Computed values

Task: estimate the r2SCAN result for PtLaCa (No. 123).
Answer: absorptive part of the interband relative permittivity at 0.5 eV 14, absorptive part of the interband relative permittivity at 0.75 eV 24, absorptive part of the interband relative permittivity at 1 eV 26, absorptive part of the interband relative permittivity at 1.25 eV 28, absorptive part of the interband relative permittivity at 1.5 eV 27 and absorptive part of the interband relative permittivity at 2 eV 13

Task: estimate the r2SCAN result for Al4Cu2Sc5 (No. 55).
Answer: absorptive part of the interband relative permittivity at 0.5 eV 49, absorptive part of the interband relative permittivity at 0.75 eV 42, absorptive part of the interband relative permittivity at 1 eV 35, absorptive part of the interband relative permittivity at 1.25 eV 31, absorptive part of the interband relative permittivity at 1.5 eV 26 and absorptive part of the interband relative permittivity at 2 eV 21

Q: What does r2SCAN give for Au4Sr3Ge4 (No. 71)?
A: The absorptive part of the interband relative permittivity at 3 eV is 10 and the absorptive part of the interband relative permittivity at 5 eV is 7.4.

Task: estimate the r2SCAN result for D022 Ni3Cr.
Answer: absorptive part of the interband relative permittivity at 0.5 eV 132, absorptive part of the interband relative permittivity at 0.75 eV 72, absorptive part of the interband relative permittivity at 1 eV 44, absorptive part of the interband relative permittivity at 1.25 eV 39, absorptive part of the interband relative permittivity at 1.5 eV 34 and absorptive part of the interband relative permittivity at 2 eV 35

Q: What does r2SCAN give for SnFeMnNb (No. 216)?
A: The absorptive part of the interband relative permittivity at 3 eV is 21 and the absorptive part of the interband relative permittivity at 5 eV is 11.

Q: What does r2SCAN give for Cu2SrAs2 (No. 139)?
A: The absorptive part of the interband relative permittivity at 3 eV is 8.2 and the absorptive part of the interband relative permittivity at 5 eV is 8.8.

Task: estimate the r2SCAN result for Rh8Sr3B6 (No. 69).
Answer: absorptive part of the interband relative permittivity at 0.5 eV 26, absorptive part of the interband relative permittivity at 0.75 eV 21, absorptive part of the interband relative permittivity at 1 eV 26, absorptive part of the interband relative permittivity at 1.25 eV 24, absorptive part of the interband relative permittivity at 1.5 eV 21 and absorptive part of the interband relative permittivity at 2 eV 16

Task: estimate the r2SCAN result for IrBiS2 (No. 166).
Answer: absorptive part of the interband relative permittivity at 3 eV 12 and absorptive part of the interband relative permittivity at 5 eV 7.1

Q: What does r2SCAN give for Mg8PdGa2 (C2/m)?
A: The absorptive part of the interband relative permittivity at 3 eV is 9.3 and the absorptive part of the interband relative permittivity at 5 eV is 2.4.

Task: estimate the r2SCAN result for Al8YBa3 (No. 160).
Answer: absorptive part of the interband relative permittivity at 3 eV 14 and absorptive part of the interband relative permittivity at 5 eV 5.3

Q: What does r2SCAN give for Al2Ir3Y (No. 191)?
A: The absorptive part of the interband relative permittivity at 0.5 eV is 71, the absorptive part of the interband relative permittivity at 0.75 eV is 41, the absorptive part of the interband relative permittivity at 1 eV is 35, the absorptive part of the interband relative permittivity at 1.25 eV is 32, the absorptive part of the interband relative permittivity at 1.5 eV is 23 and the absorptive part of the interband relative permittivity at 2 eV is 15.

Q: What does r2SCAN give for Sc2GeP (R-3m)?
A: The absorptive part of the interband relative permittivity at 3 eV is 13 and the absorptive part of the interband relative permittivity at 5 eV is 7.9.

Q: What does r2SCAN give for Pt2Mg9Sr (No. 141)?
A: The absorptive part of the interband relative permittivity at 0.5 eV is 115, the absorptive part of the interband relative permittivity at 0.75 eV is 66, the absorptive part of the interband relative permittivity at 1 eV is 47, the absorptive part of the interband relative permittivity at 1.25 eV is 29, the absorptive part of the interband relative permittivity at 1.5 eV is 21 and the absorptive part of the interband relative permittivity at 2 eV is 13.

Q: What does r2SCAN give for MnRh2Ir5 (I4/mmm)?
A: The absorptive part of the interband relative permittivity at 3 eV is 21 and the absorptive part of the interband relative permittivity at 5 eV is 5.6.

Task: estimate the r2SCAN result for AlMg14Si (No. 38).
Answer: absorptive part of the interband relative permittivity at 0.5 eV 210, absorptive part of the interband relative permittivity at 0.75 eV 131, absorptive part of the interband relative permittivity at 1 eV 82, absorptive part of the interband relative permittivity at 1.25 eV 46, absorptive part of the interband relative permittivity at 1.5 eV 28 and absorptive part of the interband relative permittivity at 2 eV 14

Task: estimate the r2SCAN result for Ru3Hf2Sc (No. 164).
Answer: absorptive part of the interband relative permittivity at 0.5 eV 16, absorptive part of the interband relative permittivity at 0.75 eV 11, absorptive part of the interband relative permittivity at 1 eV 5.3, absorptive part of the interband relative permittivity at 1.25 eV 7.9, absorptive part of the interband relative permittivity at 1.5 eV 20 and absorptive part of the interband relative permittivity at 2 eV 20